Computed values

Calculations on Ba-site co-substituted BaZrO₃ perovskite (1 Bi + 1 Li, 8-f.u. cell) (minimum-energy arrangement found, unstressed, SG P4mm, axes of the pseudocubic cell labeled a ≤ b ≤ c, single domain, T = 0 K, fixed strain) with DFT (LDA) (remark: not checked against measurements; the cell is polar, so this may be a frozen ferroelectric's response) yield an ε_r along b between E = −1 and +1 MV/cm of 38.1, an induced dipole moment per unit volume along b in a 1 MV/cm field of 3.28 μC/cm² and a stored energy density at 1 MV/cm along the b axis of 1.66 J/cm³.

Calculations on 16-formula-unit rock-salt MgO supercell with 2 Al_Mg and 1 V_Mg (minimum-energy arrangement found, unstressed, SG I4/mmm, axes of the pseudocubic cell labeled a ≤ b ≤ c, single domain, T = 0 K, fixed strain) with DFT (LDA) (remark: not checked against measurements; r2SCAN+rVV10 misses the rise in permittivity seen in real (Be,Mg)O films) yield an a-axis large-signal dielectric constant κ for a ±1 MV/cm field swing of 17.7, a change in a-axis polarization from 0 to 1 MV/cm of 1.48 μC/cm² and an energy-storage density W at E = 1 MV/cm (E ∥ a) of 0.73 J/cm³.

With DFT (LDA), we obtain for KTaO₃ crystallized in a perovskite lattice ((110) film at +2% biaxial strain, space group Cmm2, pseudocubic axes a ≤ b, single domain at 0 K and fixed strain) (remark: the same calculation in r2SCAN+rVV10 missed its lab check; the cell is polar, so this may be a frozen ferroelectric's response; the soft mode is very sensitive to the pseudopotentials) an effective dielectric constant perpendicular to the film plane over a ±1 MV/cm field range of 100, a through-thickness polarization induced by a 1 MV/cm field of 8.78 μC/cm² and an out-of-plane energy storage density at 1 MV/cm of 4.18 J/cm³.

Calculations on RP-structured Sr₄Hf₃O₁₀ ((001)-oriented film under 0% biaxial strain, space group P21/c, axes of the ideal Ruddlesden-Popper cell with a ≤ b, single domain, 0 K, constant strain) with r2SCAN+rVV10 with PBEsol's Born charges and ε∞ (remark: not checked against measurements; the Ruddlesden-Popper cell can't hold tilts that may lower it) yield an effective dielectric constant perpendicular to the film plane over a ±1 MV/cm field range of 18.9, a through-thickness polarization induced by a 1 MV/cm field of 1.58 μC/cm² and an out-of-plane energy storage density at 1 MV/cm of 0.79 J/cm³.